First-principles data

We ran LDA on Ga-doped SrTiO$_3$ perovskite with 1 Ga on Ti sites and 1 interstitial hydrogen per 4 f.u. (lowest-energy configuration found, zero stress, space group Pm, pseudocubic axes a ≤ b ≤ c, single-domain response at 0 K and constant strain) (remark: the same calculation in r2SCAN+rVV10 missed its lab check; functionals disagree over twofold along one direction; the cell is polar, so this may be a frozen ferroelectric's response; omits the quantum motion that keeps real SrTiO3 non-polar) and found that its ⟨ε$_s$⟩ is 86.0, its static ε$_r$ (E ∥ a) is 54.5, its static relative permittivity along the b axis is 93.5 and its c-axis static κ is 110.

We ran r2SCAN on W substituting for Ga in gallium nitride (GaN) (net magnetization 0 μB (q = +3), 1 μB (q = +2)) (remark: from an extrapolated curve; such barriers missed their lab check, and real ones can be far lower) and found that its classical electron-capture energy barrier from the crossing of the configuration-coordinate curves, initial charge +3 is 0.28 eV.

When Ta substituting for Al in aluminum arsenide (AlAs) (neutral defect with 2 unpaired electrons, concentration 1 × 10²⁰ cm⁻³) is calculated with PBEsol (partly with r2SCAN force constants) + T-matrix and Boltzmann transport (remark: the same calculation in r2SCAN missed its lab check; leaves out scattering by the defect's spin or reorientation), the κ$_L$ at 200 K is 33.3 W/(m·K), the κ$_L$ at 400 K is 20.1 W/(m·K) and the κ$_L$ at 600 K is 14.4 W/(m·K).

We ran ωB97M-V without VV10//ωB97X-D3(BJ) on gaseous Si(NMe2)(OMe)2 (name: (dimethylamido)dimethoxosilicon) (remark: not checked against measurements) and found that its static electronic polarizability (α$_{xx}$ + α$_{yy}$ + α$_{zz}$)/3 is 14.8 Å3.